formula, space group, system, functional, result
RhO(OH), No. 31, at 600 K, DFT (r2SCAN), median free path ℓ of the phonons that carry heat 54 nm; median group velocity vg of the heat carriers 3.8 km s⁻¹; median lifetime of heat-carrying phonons 14 ps
BaGd2Te4, No. 62, at 300 K, r2SCAN+rVV10, median vg of heat-carrying phonons along the κ_max direction 1.0 km s⁻¹; median lifetime of heat-carrying phonons along the direction of highest thermal conductivity 12 ps